## SrSn3S4 (space group Pm), interstitial H
DD-RSH-CAM results
transition level above valence band (+1/-1): 0.55 eV
transition level below conduction band (+1/-1): 0.48 eV

## Li3NpCl8 (space group R-3m)
r2SCAN+rVV10 results
other spins edge below the valence band top: 0.04 eV
other spins edge above the conduction band bottom: 0.80 eV

## CaNiN (space group P4/mmm)
r²SCAN results
quadrupole coupling size (Ni): 10.1 MHz
highest NQR line (Ni): 5.03 MHz
field gradient Vzz (N): -1.97 ×10²¹ V/m²
field gradient's asymmetry (N): 0.00
quadrupole coupling size (N): 0.975 MHz
highest NQR line (N): 0.731 MHz

## SrMgSb2 (space group Pnma)
r2SCAN+rVV10 results
quadrupole coupling size (Mg): 0.337 MHz
highest NQR line (Mg): 0.096 MHz

## tetragonal niobium arsenide (001)/orthorhombic iron diphosphide (101)
r2SCAN+rVV10 results
interface dipole: -0.38 eV

## LaAuSb (space group P63/mmc)
r2SCAN+rVV10 results
field gradient Vzz (Au): -6.56 ×10²¹ V/m²
field gradient's asymmetry (Au): 0.00
quadrupole coupling size (Au): 86.8 MHz
highest NQR line (Au): 43.4 MHz

## Tm2Au2In (space group P4/mbm)
r²SCAN results
lowest plasmon: 11.84 eV

## ScPtCu2 (space group Pmmn)
r²SCAN results
field gradient Vzz (Pt): 32.7 ×10²¹ V/m²
field gradient's asymmetry (Pt): 0.11